Calculated properties

vitreous La2Si2O7, reaction La-O + NH3 → La-NH2 + H-O of one molecule with one La-O bond, at one 2.16 Å bond picked for a low transition state and for a low product, with the attacked La bonded to 6 O, and the leaving O to 3 La at angles of 127° and 138° to the bond, before the molecule comes | r2SCAN+rVV10 (remark: a learned potential made the glass) | Bader charge on the attacked La atom: 2.17 e | Bader charge on the leaving O atom: -1.31 e
amorphous multicomponent oxide with In, Ga and Zn cations in a mole ratio of 1:3:6, Zn atom (bonded to 4 O; 3.92 Å from the defect) at an O vacancy holding two H (charge +2; as one H on metal and a hydroxyl; the missing O was bonded to 2 Ga and 1 Zn; nearest metals Ga at 1.8 Å, Ga at 1.9 Å, Zn at 2.6 Å, Zn at 3.2 Å and Ga at 3.4 Å) | HSE06 on r2SCAN geometries (remark: such values missed their lab check; a learned potential made the glass; the sign means little, as η is near 1) | ⁶⁷Zn C_Q: 12.0 MHz
near-interface V_In at the cation-terminated In0.5Ga0.5As(001)/Al2O3 interface, 9.3 Å into the In0.5Ga0.5As from interface 2, the lower cation-terminated (001) face of In0.5Ga0.5As against Al2O3, at a site bonded to 4 As | TASK (remark: one site in one model; the same calculation in HSE06 missed its lab check) | effective correlation energy U_eff at charge state -2: 0.31 eV
cubic BN, Mn-on-B substitution (MnB), total magnetic moment 2 μB for q = +2 and 1 μB for q = +1 | DFT (r2SCAN) | ΔQ in the one-dimensional configuration coordinate diagram (+2/+1): 0.37 amu^½ Å | largest atomic displacement between the +2 and +1 charge states: 0.03 angstrom